InAlS3 (space group P63/mmc), (10-10) surface, 13.5 Å film
functional: DFT (PBEsol)
electron affinity: 4.68 eV